r2SCAN+SOC predicts that MgIr2ZnGa2 (space group P-3m1) has a DOS near E_F (about ±0.2 eV) of 0.352 states/eV per atom.

r2SCAN+SOC gives NbTa2W3 (space group P-3m1) a DOS near E_F (about ±0.2 eV) of 0.785 states/eV per atom.

PBEsol gives Sr2NiAl2Ga (space group P-6m2) a DOS near E_F (about ±0.2 eV) of 0.731 states/eV per atom.

PBEsol predicts that TiZrSnSe6 (space group R3) (keeping the HfZrSnSe6 lattice) has a DOS near E_F (about ±0.2 eV) of 0.283 states/eV per atom.